{"compound": "KGd2Ru8Si4As4", "space_group": "P4/mmm", "method": "DFT (r2SCAN)", "calculated energy gap [eV]": 0.00}
{"compound": "NbCl4", "space_group": "C2/m", "method": "hybrid DFT (HSE06)", "calculated energy gap [eV]": 2.02}